DFT (r2SCAN) gives Sr2Pt3Zn4Ga in P-4m2 a worst-axis ρ0λ of 22.7 ×10⁻¹⁶ Ω m².

DFT (r2SCAN) predicts that ZrNiB4 in Cmmm has an E_f of -0.60 eV per atom.

r2SCAN+U+rVV10 predicts that KCu2PdBr8 in P-1 has a net magnetization of 0.00 Bohr magnetons per atom.

r2SCAN+rVV10 gives Rb2PdBrCl3 in Amm2 an atomic volume of 32.3 Å³ per atom.